First-principles data

SrFe₂O₄ [Cmmm, orthorhombic] by r2SCAN+U → site magnetic moment (max.) 3.74 μ_B, saturation magnetisation μ_0M_s 0.00 T, E(lowest non-FM order) − E(FM) -231 meV per magnetic atom
Na₂CoO₃ [Cmc2₁, orthorhombic] by r2SCAN+U → site magnetic moment (max.) 2.90 μ_B, saturation magnetisation μ_0M_s 0.00 T, E(lowest non-FM order) − E(FM) -222.7 meV per magnetic atom